First-principles data

zincblende GaAs, tin on the gallium site, charge +1, atom: As with 3 Ga at 2.47 Å and 1 Sn at 2.60 Å, 2.6 Å from the defect; r²SCAN ΔSCF (remark: such values missed their lab check; one k-point can split like atoms by about 0.3 eV); ΔBE(As 3d) vs. defect-free bulk 0.46 eV; initial-state component of the arsenic 3d XPS chemical shift, referenced to the defect-free host 0.51 eV; final-state contribution to the As 3d core-level shift relative to the perfect crystal -0.05 eV
Lu adatom on LuSi(010) (CrB prototype, Lu-terminated), ideal cut, lowest-energy termination; PBEsol (remark: the same calculation in r2SCAN missed its lab check on pure metals' adatoms; uses lower magnetic states in which it wasn't relaxed; this ideal face wouldn't be stable in equilibrium); migration energy along [001] 0.50 eV; activation energy Q for [001] diffusion, formation plus migration, at exact stoichiometry and 300 °C 3.00 eV; migration barrier across [001] 0.96 eV; Q$_⊥$ (E$_f$ + E$_m$) for diffusion perpendicular to [001], stoichiometric crystal at 300 °C 3.46 eV
tetragonal rutile SnO$_2$, gallium on the tin site, charge -1, no free-carrier scattering, 1e20 defects/cm³; r²SCAN + T-matrix and Boltzmann transport (remark: this method missed its lab check on dopants that give free carriers; the defect's scattering is probably a little low); ⟨τ$_{ph}$-def⁻¹⟩ at 1.5 THz (IFC perturbation only) 0.24 ns⁻¹; ⟨τ$_{ph}$-def⁻¹⟩ at 2 THz (IFC perturbation only) 0.79 ns⁻¹; ⟨τ$_{ph}$-def⁻¹⟩ at 3 THz (IFC perturbation only) 6.0 ns⁻¹; ⟨τ$_{ph}$-def⁻¹⟩ at 4 THz (IFC perturbation only) 22 ns⁻¹; ⟨τ$_{ph}$-def⁻¹⟩ at 6 THz (IFC perturbation only) 30 ns⁻¹; ⟨τ$_{ph}$-def⁻¹⟩ at 8 THz (IFC perturbation only) 46 ns⁻¹
single chlorine atom substituted into the ruthenium lattice 4.4 Å beneath the (10$\bar{1}$1) face; BEEF-vdW on rescaled rev-vdW-DF2 geometries (remark: the same calculation in rev-vdW-DF2 missed its lab check on pure metals); energy to replace one ruthenium atom with chlorine, referred to gaseous HCl less half a molecule of H$_2$ and to solid ruthenium 4.51 eV
L12 Al$_3$Lu; HSE06 (remark: not checked against measurements); spin-summed Fermi surface area 23.2 Å⁻²; average carrier speed at the Fermi level 11.4 ×10⁵ m/s; density of states at the Fermi level 0.258 states/(eV atom)
(001) MgO/BeO superlattice in the rock-salt structure, 5 and 1 cation planes in turn, stress-free, space group P21, pseudocubic axes a ≤ b; PBEsol (remark: the same calculation in PBEsol on the r2SCAN+rVV10 structure missed its lab check; functionals give different space groups); ε$_∞$,aa 3.18; b-axis optical permittivity 3.18; high-frequency relative permittivity parallel to the c axis 3.24
W(110) (clean surface), ordered monolayer of the carboxylic acid C13H26O2 (R-COOH → RCOO* + ½ H2, R = dodecyl), 3.54 molecules per nm², 1 per cell; rev-vdW-DF2 (remark: this kind of calculation missed its lab check; a carboxylate has bent over, and binds through its carbon too; a packing with broken molecules is lower, so the layer may not last); adlayer thickness from the outermost atom of the uncoated surface to that of the adsorbates, disregarding hydrogen 11.4 Å
shorted FeCAP made of (001)-oriented Pca21 Hf$_{0.5}$Zr$_{0.5}$O$_2$ and Mo(110) electrodes, 8 cation planes thick, ordered alloy, bcc Mo strained to fit the film, abrupt single-domain model, polarization counted from cubic fluorite, with 1/2 O removed for each outermost cation at its top interface, polarized away from the top interface; PBEsol with a finer k-mesh on r²SCAN+rVV10 geometries (remark: not checked against measurements; includes any change in the interface's reconstruction); uncorrected ΔE$_{red}$ (stoichiometric → reduced interface, vs. O$_2$ at 0 K) 4.23 eV per O removed
NO adsorbed on Rh(211); optB88-vdW//rev-vdW-DF2 (remark: the same calculation in rev-vdW-DF2 missed its lab check on binding energies); ΔG of adsorption at 200 °C and a pressure of 10 Pa, harmonic adsorbate model -1.63 eV; ΔG of adsorption at 300 °C and a pressure of 10 Pa, harmonic adsorbate model -1.39 eV; ΔG of adsorption at 400 °C and a pressure of 10 Pa, harmonic adsorbate model -1.15 eV
Ge(100)-(2×1), with one H on each dimer atom, band of the symmetric C-H stretch of CH3 bonded to C (3 modes per cell) at the reacting site after the step Ge-H* + Hf(NEtMe)4 → Ge-Hf(NEtMe)3* + HNEtMe, 1.3 nm² cell; r²SCAN+rVV10 (remark: not checked against measurements; this method's intensities are noisy on Si and Ge, and weak ones by twofold or more; the product may have lower forms); absolute IR intensity A per cell (E-field perpendicular to the surface) 59 km/mol
two-atom system of uncharged Ca and Ga in free space, lowest electronic state found, relative to the separate atoms; scalar-relativistic Hartree-Fock (remark: not checked against measurements); interaction energy ΔE$_{int}$ at 1.8 Å 6.709 eV; interaction energy ΔE$_{int}$ at 2 Å 3.566 eV; interaction energy ΔE$_{int}$ at 2.2 Å 1.785 eV; interaction energy ΔE$_{int}$ at 2.4 Å 0.828 eV; interaction energy ΔE$_{int}$ at 2.6 Å 0.332 eV
La_Hf–V_O complex at the 180° (010) domain wall in orthorhombic Pca2_1 Hf$_{0.5}$Zr$_{0.5}$O$_2$, with the tetragonal pattern kept and the polar layers in register, cations ordered in planes that alternate along c, charge +1, defect at (0, 0, 0) and (0.25, -0.25, 0.25) of the non-polar parent's cell, 3-fold O site, one defect per 53 Å² of wall, wall moving with oxygen staying in its cation tetrahedron; PBEsol on r²SCAN+rVV10 geometries (remark: not checked against measurements; the defect changes its form as the wall passes; a layer can be half reversed, so the wall's places are only nominal; the defect's form is only metastable; the wall slides freely from some places; uncorrected for its images' field, which can attract the wall); energy barrier for the DW to step through the point defect, easy direction of motion 0.025 eV; domain-wall step barrier through the defect, harder direction 1.312 eV
pristine p(2×2)-reconstructed Si(100) with buckled dimers, C atom (in C2H6N; bonded to 3 H and N; one of 2 alike) of reacted SiH3(NMe2) (split into SiH3 (on Si) and C2H6N (on Si)), coverage 0.85 per nm²; HSE06 ΔSCF on r²SCAN+rVV10 geometries (remark: its lab check passed, but had no case like this; other products may be lower); E$_B$(C 1s) (adsorbate-free surface E$_{vac}$ = 0, calibrated to one experimental line) 290.53 eV
an adatom of S on free-standing monolayer GaS; r²SCAN+rVV10 (remark: the same atoms are lower as another defect; not checked against measurements); E$_{form}$ of the neutral defect relative to bulk α-S 1.51 eV; defect formation energy in the neutral charge state, Ga-rich limit 2.97 eV; defect formation energy in the neutral charge state, S-rich limit 1.51 eV
Si substituting for Ti at the metastable form of the coincidence interface of C54 TiSi2(001) with N-terminated wurtzite AlN(000-1), substituting on the most compressed Ti site, one antisite atom per 0.79 nm², matched at 4:9 surface cells, rotated by 0.1°, AlN strained by 2.5% and 1.9%, with a the shortest axis and c the longest; r2SCAN (remark: not checked against measurements; an idealized interface, with no sites tried inside the AlN; the clean interface may be only metastable); ΔE$_{seg}$ from a substitutional site in bulk TiSi$_2$ (negative = attractive) -2.30 eV
Ta-doped 2H-WSe$_2$ (P63/mmc) with 4.17% of W sites substituted (6.7×10²⁰ cm⁻³), bulk layered crystal, periodic array of neutral dopants, at the undoped r2SCAN+rVV10 lattice, no spin-orbit coupling; r²SCAN on r²SCAN+rVV10 geometries (remark: not checked against measurements); calculated bandgap of the undoped material 1.136 eV
breaking of the Ge-Si bond in a cluster model of SiGe, GeH$_2$(OH)-SiH$_3$, on reaction with HF$_2$⁻ in the aqueous phase, 3 further explicit waters, etchant at 1 mol/L, direct path with no adduct; r²SCAN-D4/SMD//B3LYP-D4 (remark: this method missed its lab check); G$_{rel}$ of the reactant complex (RC) at 25 °C, with the infinitely separated reactants set to zero 16.6 kJ mol⁻¹; ΔG(TS1) vs. separated reactants (Ge-F forms, Ge-Si breaks, 25 °C) 138.0 kJ mol⁻¹; Gibbs free energy of the intermediate (bond cleaved, new group on the central atom) relative to the separated reactants at 25 °C 130.5 kJ mol⁻¹; G(TS2, 2 H transfers) − G(separated reactants) at 25 °C 129.3 kJ mol⁻¹; Gibbs free energy of the product complex relative to the separated reactants at 25 °C -11.6 kJ mol⁻¹
free-standing (001) slab of tetragonal (P42/nmc) ZrO$_2$ with 6 cation layers, indexed on a 3.6 × 3.6 × 5.2 Å cell, with 1 × (3 O replaced by 2 N) on each face per 26 Å² cell; r²SCAN+rVV10 (remark: not checked against measurements; it may have no barrier to the lower form; only metastable; the k-mesh can miss a band edge); mean electron affinity χ of the two faces, referenced to the bulk conduction band minimum 1.56 eV
gaseous ZrCp(OH)3⁻, doublet, anion of: (cyclopentadienyl)trihydroxozirconium; ωB97X-D3(BJ) (remark: the ion is at best metastable); smallest O–Zr–O valence angle 81 °; θ$_{max}$(O–Zr–O) 131 °
bare TiN(100), surface Ti atom (bonded to 5 N, and to N of the adsorbate; 0.1 Å below the adsorbate-free surface's top heavy atom) beside intact adsorbed imidazole, coverage 0.86 per nm²; r²SCAN on r²SCAN+rVV10 geometries; Ti Bader charge (ground state) 1.88 e
P at the Σ11 (113)[1$\bar{1}$0] symmetric tilt grain boundary in fcc Cu, substituting for Cu, 3.14 solute atoms per nm²; r2SCAN; closest P-Cu approach 2.36 Å; net Bader charge of the P solute atom -0.55 e; grain boundary expansion relative to the clean boundary, measured along the boundary normal -0.01 Å
interstitial H in amorphous Ga-Zn oxide (Ga:Zn = 1:2), 156-atom sample no. 2; r2SCAN (remark: a learned potential made the glass; the activation energy is too high, to judge by measurements); long-range E$_m$ from the lowest-energy site in the +1 charge state 1.57 eV
reaction in which aqueous F⁻ cleaves the Si-H bond of SiF$_3$-H, 3 further explicit waters, etchant at 1 mol/L, associative path; LC-ωPBE-D3(BJ)/SMD//B3LYP-D4 (remark: this method missed its lab check; the change with temperature is unreliable); log10(k$_{Eyring}$/s⁻¹) per bond at 80 °C with 1 mol/L etchant 1.9
substitutional NO on the Te site in a freestanding 2H-MoTe$_2$ monolayer; dielectric-dependent range-separated hybrid r²SCAN; stable charge state at midgap Fermi level 0.00 e; upper end of the range of stable charges 1 e; smallest stable q (signed) -1 e